Computed values

Within r²SCAN, antipolar orthorhombic (Pbca) Hf0.5Zr0.5O2 with La on 6.25% of the cation sites and compensating vacancies on 1.56% of the O sites (clamped to the polar phase's (111) plane at -3% biaxial strain, in its own lowest orientation, one quasi-random Hf15Zr15La2O63 cell) (remark: not checked against measurements) is found to have a shortest edge of the pseudocubic cell of 5.000 Å, a middle edge of the pseudocubic cell of 5.066 Å and a longest edge of the pseudocubic cell of 5.228 Å.
antipolar orthorhombic (Pbca) Hf0.5Zr0.5O2 doped with 6.25 cat.% Al, charge-compensated by oxygen vacancies on 1.56% of the O sites (epitaxially strained to the (001) plane of the polar phase at -3% biaxial strain, in its own lowest-energy orientation, single Hf15Zr15Al2O63 SQS) was studied in LDA (remark: not checked against measurements), where its shortest edge of the pseudocubic cell equals 4.828 Å, its middle edge of the pseudocubic cell equals 5.023 Å and its longest edge of the pseudocubic cell equals 5.215 Å.
Within r²SCAN, tetragonal (P42/nmc) Hf0.5Zr0.5O2 with Gd on 6.25% of the cation sites, Ce on 3.12% of the cation sites and compensating vacancies on 1.56% of the O sites (stress-free, one quasi-random Zr15Hf14Gd2CeO63 cell) (remark: not checked against measurements) is found to have a shortest edge of the pseudocubic cell of 5.114 Å, a middle edge of the pseudocubic cell of 5.132 Å and a longest edge of the pseudocubic cell of 5.203 Å.
Within LDA, antipolar orthorhombic (Pbca) HfO2 doped with 6.25 cat.% Al, charge-compensated by oxygen vacancies on 1.56% of the O sites (epitaxially strained to the (111) plane of the polar phase at -2% biaxial strain, in its own lowest-energy orientation, single Hf30Al2O63 SQS) (remark: not checked against measurements) is found to have a shortest edge of the pseudocubic cell of 4.907 Å, a middle edge of the pseudocubic cell of 4.937 Å and a longest edge of the pseudocubic cell of 5.112 Å.
Within r²SCAN, Ge-doped tetragonal Hf0.5Zr0.5O2 (P42/nmc) with 6.25% of the cation sites substituted (epitaxially strained to the (001) plane of the polar phase at -2% biaxial strain, in its own lowest-energy orientation, single Hf15Zr15Ge2O64 SQS) (remark: not checked against measurements) is found to have a shortest edge of the pseudocubic cell of 4.928 Å, a middle edge of the pseudocubic cell of 5.117 Å and a longest edge of the pseudocubic cell of 5.196 Å.
Al-doped m-Hf0.5Zr0.5O2 (P21/c), 12.5 cat% Al, with 3.12% compensating O vacancies (epitaxially strained to the (111) plane of the polar phase at +2% biaxial strain, in its own lowest-energy orientation, single Hf14Zr14Al4O62 SQS) was studied in PBEsol (remark: not checked against measurements), where its shortest edge of the pseudocubic cell equals 4.891 Å, its middle edge of the pseudocubic cell equals 5.094 Å and its longest edge of the pseudocubic cell equals 5.310 Å.
Within LDA, titanium-doped ZrO2, monoclinic P21/c polymorph, 37.5% cation-site doping (fully relaxed, single Zr20Ti12O64 SQS) (remark: not checked against measurements) is found to have a shortest edge of the pseudocubic cell of 4.958 Å, a middle edge of the pseudocubic cell of 5.058 Å and a longest edge of the pseudocubic cell of 5.157 Å.
monoclinic P21/c HfO2 (film constrained in plane to the (011) net of the polar phase, biaxially strained by +3%, in its own energetically favored orientation) was studied in r²SCAN (remark: not checked against measurements), where its shortest edge of the pseudocubic cell equals 4.903 Å, its middle edge of the pseudocubic cell equals 5.057 Å and its longest edge of the pseudocubic cell equals 5.404 Å.